First-principles data

InO₆Ru₂ in P3̄m1; r2SCAN; B0 141 GPa
Sc2Pd2Si in C2/c; r2SCAN; G-modulus 44.6 GPa; tensile modulus 120 GPa; Poisson's ratio 0.34; mass per unit volume 6.35 g/cm³; incompressibility K 127 GPa; Ranganathan–Ostoja-Starzewski anisotropy index 0.96
Ba7In(BO3)6 in R-3; r2SCAN; mean net atomic charge of Ba from Bader analysis 1.64 e; mean net atomic charge of In from Bader analysis 2.02 e; mean net atomic charge of B from Bader analysis 2.39 e; mean net atomic charge of O from Bader analysis -1.54 e
Fe₃Nb₂Sn in P6₃/mmc; r2SCAN; Sn-site Vzz -2.25 ×10²¹ V/m²; EFG asymmetry (Sn) 0.00